Computed values

Compound; Case; Theory; Remark; Average O 1s binding energy of the 14 atoms bound to 2 In, 1 Ga and 1 Zn relative to that of all O atoms (initial-state approximation) [eV]; Average initial-state chemical shift in O 1s binding energy for the 4 atoms coordinated to 2 In and 1 Zn, with respect to the mean over all oxygen atoms [eV]; Average initial-state chemical shift in O 1s binding energy for the 3 sites that are 3-fold coordinated by indium, referenced to the mean over all oxygen sites [eV]; Average initial-state chemical shift in O 1s binding energy for the 5 atoms coordinated to 3 In and 1 Ga, with respect to the mean over all oxygen atoms [eV]; Average initial-state chemical shift in O 1s binding energy for the 3 atoms coordinated to 3 In and 1 Zn, with respect to the mean over all oxygen atoms [eV]; Average initial-state chemical shift in O 1s binding energy for the 7 atoms coordinated to 1 In and 2 Ga, with respect to the mean over all oxygen atoms [eV]
InGaZnO₄ in the amorphous phase; 96 O atoms, pristine, quenched model 6; r2SCAN; "not checked against measurements; a learned potential made the glass"; 0.09; -0.36; -0.24; 0.05; 0.03; -0.13